Calculated properties

U2PN2(10-11) surface [P-3m1, #164], 11.6-Å-thick slab / PBEsol+SOC (remark: doubtful) / vacuum work function: 2.39 eV